Simulation summary

DFT (r2SCAN) gives ZrN in Fm-3m (sheared along [1-10] on the (110) plane with hydrostatic pressure held at 4 GPa, remaining stresses relaxed, stress and strain referenced to the hydrostatically compressed crystal) (remark: past the first instability in r2SCAN) a distance between the Zr-N neighbours that the load stretches most (at 14% shear strain) of 2.483 Å, a distance between the Zr-N neighbours that the load stretches most (at 17.5% shear strain) of 2.545 Å, a distance between the Zr-N neighbours that the load stretches most (at 21% shear strain) of 2.610 Å and a distance between the Zr-N neighbours that the load stretches most (at 24.5% shear strain) of 2.678 Å.